Computed values

Q: What does ωB97X-D3(BJ) give for gaseous SiH2(OMe2)⁺ (doublet, cation of: (dimethyl ether)dihydridosilicon)?
A: The zero-point energy EZP is 2.693 eV.

Task: estimate the DFT-r2SCAN result for ZnO (P63mc) with Be on 2.78% of the Zn sites (1.2×10²¹ cm⁻³) (periodic array of neutral dopants, at the undoped r2SCAN lattice, no spin-orbit coupling) (remark: not checked against measurements).
Answer: electron–dopant coupling strength (RMS matrix element × cell volume, Δk = 0.60 Å⁻¹, 1.05 eV from the CB edge) 36 eV Å³

Task: estimate the RPBE//rev-vdW-DF2 result for the reaction HCOOH* → HCOO* + H* on Rh(111) precovered with 9.9 CO per nm² (1.01 nm² cell) (remark: the barrier may be too high, as the path starts above the reactants' lowest state; the clean surface's value is doubtful).
Answer: coverage-induced shift of the transition-state energy from its clean-surface value, both relative to the gas phase 1.04 eV

Task: estimate the ωB97X-D3(BJ) result for the gas-phase RhCl₃ + SiH₃ abstraction product complex before separation into RhCl₂ and SiH₃Cl (doublet).
Answer: d(Rh–Si) of the additional bond between the reactants 2.34 angstrom, Mayer bond index of the additional Rh–Si bond joining the two reactants 0.60, d(Rh–H) of the additional bond between the reactants 1.70 angstrom, Mayer bond index of the additional Rh–H bond joining the two reactants 0.36, Hirshfeld fragment charge (first reactant) -0.22 e and net spin population on the first reactant fragment 1.00

Task: estimate the ωB97M-V//ωB97X-D3(BJ) result for gaseous ScCl2(OMe2) (name: dichloro(dimethyl ether)scandium) (remark: not checked against measurements).
Answer: ionization energy (adiabatic) 6.07 eV

Task: estimate the rev-vdW-DF2 result for the reaction NBN* → BN* + N* on Ir(211) (remark: this method missed its lab check; the barrier may be too low, as DFT didn't follow the whole path).
Answer: activation barrier relative to the adsorbed reactant 0.57 eV

Q: What does DFT-HSE06 give for interstitial O in monoclinic ZrO2 (P21/c) (in its lowest form at each charge) (remark: not checked against measurements)?
A: The shift of the defect formation energy on -1.5% hydrostatic volume change, q = -2, Fermi level pinned at the valence band maximum is 47 meV, the shift of the defect formation energy on +1.5% hydrostatic volume change, q = -2, Fermi level pinned at the valence band maximum is -7 meV, the ΔE_form (-2% biaxial strain, (001) plane, q = -2, EF at VBM) is 140 meV, the ΔE_form (+2% biaxial strain, (001) plane, q = -2, EF at VBM) is 14 meV, the ΔEf (q = -2, EF = E_VBM) at -1% strain under uniaxial stress along [100] is -2 meV and the ΔEf (q = -2, EF = E_VBM) at +1% strain under uniaxial stress along [100] is 15 meV.

Q: What does PBEsol + transition-state theory with r²SCAN vibrations give for Al_Cu–V_Cu defect complex in CuAl (C2/m) (cell with β = 125°) (remark: the same calculation in r2SCAN missed its lab check on diffusion in compounds; a lower path may exist; the path runs obliquely to this direction)?
A: The log10(D_defect,c / cm² s⁻¹) at 300 °C is -15.0.

Q: What does RPBE + transition-state theory with r²SCAN vibrations give for HfSi2 (Cmcm) (0.2 at.% excess Hf) (remark: the same calculation in r2SCAN missed its lab check on diffusion in compounds; a lower path may exist)?
A: The Ea of Hf net-transport diffusivity (not tracer) at 300 °C, ∥ c is 2.48 eV, the base-10 logarithm of the net-transport diffusion coefficient of hafnium along [001], as distinct from its tracer value, in cm²/s at 100 °C is -39.3, the base-10 logarithm of the net-transport diffusion coefficient of hafnium along [001], as distinct from its tracer value, in cm²/s at 300 °C is -27.6 and the base-10 logarithm of the net-transport diffusion coefficient of hafnium along [001], as distinct from its tracer value, in cm²/s at 400 °C is -24.3.

Q: What does RPBE//r²SCAN+rVV10 give for the reaction FC6H4NH2 → C6H5FN* + H* (by N-H scission) on bare Ru(0001) (1.01 nm² cell) (remark: not checked against measurements)?
A: The reaction energy to the adsorbed products relative to the separated reactants (annealed surface) is -0.65 eV.

Q: What does DFT-r2SCAN give for N on O's site in amorphous InGaZnO4 (cooled at 3 K/ps) (at an O site originally bonded to Zn at 1.99 Å, In at 2.03 Å, In at 2.05 Å, Fermi level at the conduction band minimum, against ½N2 and ½O2) (remark: a learned potential made the glass; not checked against measurements, and a related check on crystals missed; a single hole may be bound too weakly; one site in one model)?
A: The E_f (q = 0) is 4.60 eV.

Task: estimate the r²SCAN + T-matrix and Boltzmann transport result for Ta on Si's site in 4H-SiC (P63mc) (4H polytype, quasi-cubic (k) Si site, charge +1, no free-carrier scattering, 1e20 defects/cm³, averaged over directions) (remark: this method missed its lab check on dopants that give free carriers; the defect's scattering is probably a little low).
Answer: lattice thermal conductivity (T = 300 K, boundary mean free path Λb = 20 nm) 25.2 W/(m K), lattice thermal conductivity (T = 300 K, boundary mean free path Λb = 100 nm) 51.6 W/(m K) and lattice thermal conductivity (T = 300 K, boundary mean free path Λb = 1000 nm) 77.1 W/(m K)

Task: estimate the r²SCAN+rVV10 result for the reaction Hf(NMe2)4 → Hf(NMe2)3* + NMe2* (Hf(NMe2)4 = tetrakis(dimethylamido)hafnium) at a full inhibitor layer of (dimethylamino)trimethylsilane (bound by SiMe3(NMe2) → SiC4H12N* + CH3*; 0.9 per nm²) on adsorbate-free amorphous Al₂O₃ (1.11 nm² cell) (remark: an unconfirmed saddle; one patch of a glass that a learned potential made).
Answer: QTAIM charge of the reacting O atom at the transition state -1.63 e, QTAIM charge of the reacting Al atom at the transition state 2.56 e, QTAIM charge of the reacting Hf atom at the transition state 2.48 e and QTAIM charge of the reacting N atom at the transition state -1.45 e

Task: estimate the DFT-HSE06 result for a copper substitutional on hafnium (Cu_{Hf}) in monoclinic hafnium(IV) oxide (charge -1, spin 1, about C1 symmetry, nucleus: Cu with 6 O at 1.92 to 2.31 Å, part of the defect and with the most spin) (remark: transition-metal guests' couplings missed their lab check; the ground state is unsure; the orbital term is left out, and may be large).
Answer: ⁶³Cu anisotropic hyperfine constant b (A∥ = a + 2b) -19.3 MHz

Q: What does PBE0-D3(BJ) on r²SCAN+rVV10 geometries give for the reaction Si-H + H2S → Si-SH + H2 of one molecule with one Si-H bond in amorphous hydrogenated silicon carbonitride (a-SiCN:H) containing 39 at.% hydrogen (Si₃₆N₂₂C₂₈H₅₄ model) (at one 1.5 Å bond picked for a low transition state, with the attacked Si bonded to 2 H, 1 N and 1 C, and the leaving H to 1 Si) (remark: barely checked against measurements; the glass is a bond-switching model; probably about 0.2 eV too low, to judge by coupled cluster on molecules)?
A: The TS energy (relative to the isolated molecule and bare glass) is 1.34 eV and the reaction barrier measured from the molecule's most stable state beside the bond is 1.80 eV.

Task: estimate the ωB97M-V//ωB97X-D3(BJ) result for the gas-phase dissociative ionization e⁻ + SnMe3(SiCl3) → SnMe2(SiCl3) + CH3⁺ + 2 e⁻ (remark: not checked against measurements).
Answer: 0 K thermochemical threshold energy 12.66 eV

Q: What does r²SCAN+rVV10 give for (cyclopentadienyl)tris(dimethylamido)hafnium adsorbed on a full inhibitor layer of acetic acid (bound by AcOH → C2H3O2* + ½ H2; 7.4 per nm²), less one molecule per cell, on clean (110) facet of W (1.48 nm² cell)?
A: The closest-contact distance r_min from adsorbate H to inhibitor H is 2.25 angstrom, the height of the precursor Hf atom above the topmost heavy atom of the undisturbed layer is 4.5 angstrom and the net molecular charge in the adsorbed state (Bader partitioning) is 0.01 e.

Task: estimate the r²SCAN-D4//ωB97X-D3(BJ) result for the gas-phase ion-pair formation e⁻ + AlCl(OH)2 → Al(OH)2⁺ + Cl⁻ + e⁻ (remark: not checked against measurements; a structure keeps a stray imaginary mode).
Answer: 0 K thermochemical threshold energy 8.84 eV

Task: estimate the r²SCAN + Boltzmann transport with electron-phonon scattering result for MnP-type palladium monosilicide (Pnma) (axes b < a < c) (remark: this method missed its lab check on Hall coefficients for a constant mean free path).
Answer: 295 K ordinary Hall coeff. (low field, B along a, − for electrons, + for holes) 0.300 ×10⁻¹⁰ m³/C, 295 K ordinary Hall coeff. (low field, B along b, − for electrons, + for holes) -3.11 ×10⁻¹⁰ m³/C, low-field ordinary Hall coeff. (295 K, B ∥ c, n-type negative) 0.102 ×10⁻¹⁰ m³/C, orientationally averaged weak-field ordinary Hall coefficient at 295 K -0.901 ×10⁻¹⁰ m³/C and phonon-limited μH at 295 K (from directional averages) 6.1 cm²/Vs

Q: What does DFT-r2SCAN give for CaCo2Si2 (I4/mmm) (remark: not checked against measurements)?
A: The ρ₀λ product along a (constant mean free path approximation) is 18.9 ×10⁻¹⁶ Ω m², the c-axis ρ₀λ figure of merit in the constant-mean-free-path approximation is 12.7 ×10⁻¹⁶ Ω m² and the (ρ₀λ)_avg, average over transport directions, constant mean free path is 16.3 ×10⁻¹⁶ Ω m².

Task: estimate the HSE06+rVV10 on r²SCAN+rVV10 geometries result for free-standing monolayer 1H-MoS₂ with a 21.8°, S-S-bonded 5-7 tilt boundary and one adsorbed Ru atom (remark: the same calculation in r2SCAN+rVV10 missed its lab check).
Answer: binding energy at the global-minimum site with respect to the free atom, positive if bound 6.89 eV, transition-state energy for penetration relative to the free atom -5.14 eV, energy relative to an adatom on the pristine sheet at its deepest site -4.39 eV and energy of the penetration transition state referenced to the adatom on the pristine sheet -2.65 eV

Q: What does DLPNO-CCSD(T)/CBS//B3LYP-D4 plus ωB97M-V/SMD solvation give for the aqueous cleavage of the Si-N bond of Si(NH2)2(OH)-NHSiH3 (a cluster model of silicon nitride) by HF (3 further explicit waters, etchant at 1 mol/L, associative path) (remark: this method missed its lab check)?
A: The Gibbs free energy of association of the separated reactants into the reactant complex at 25 °C is 0.9 kJ/mol, the free energy of the Si–O bond-forming transition state TS1 relative to the isolated reactants at 25 °C is 26.9 kJ/mol, the free energy of intermediate 1 (adduct) at 25 °C with respect to the separated reactants is 3.7 kJ/mol, the ΔG(separated reactants → adduct Int2) at 25 °C is -5.3 kJ/mol, the Gibbs free energy of TS3 (3 H transfers) relative to the separated reactants at 25 °C is 26.4 kJ/mol and the Gibbs energy of the third reaction intermediate (adduct) minus the summed Gibbs energies of the individual reactants at 25 °C is -44.3 kJ/mol.

Q: What does DFT-PBEsol give for wurtzite GaN with Mg on 6.25% of the cation sites and Mo on 2.08% of the cation sites (stress-free, one quasi-random Ga44Mg3MoN48 cell) (remark: the same calculation in r2SCAN+rVV10 missed its lab check)?
A: The ordinary component of the high-frequency dielectric tensor, E ⊥ c is 6.09 and the electronic dielectric constant along [0001] is 6.36.

Q: What does optB86b-vdW on r²SCAN geometries give for vacancy-mediated migration of silver in tantalum disilicide (P6₂22) (on Si's site, paired with a vacancy of Si) (remark: not checked against measurements)?
A: The binding energy of the solute–vacancy pair (positive values mean binding) is 0.03 eV.